crystal, space group, functional, result
FrGaO8Se2, C2/m, r²SCAN, Vzz(Fr) -15.7 ×10²¹ V/m²; electric field gradient asymmetry η at the francium nucleus 0.73; Vzz(Ga) 1.45 ×10²¹ V/m²; electric field gradient asymmetry η at the gallium nucleus 0.35; Ga quadrupolar coupling constant CQ (absolute value) 5.98 MHz; highest Ga NQR frequency 3.05 MHz
LaRu2SiC, Cmcm, r²SCAN, Vzz(La) -4.81 ×10²¹ V/m²; electric field gradient asymmetry η at the lanthanum nucleus 0.79; La quadrupolar coupling constant CQ (absolute value) 24.0 MHz; highest La NQR frequency 4.79 MHz; Vzz(Ru) -7.20 ×10²¹ V/m²; electric field gradient asymmetry η at the ruthenium nucleus 0.52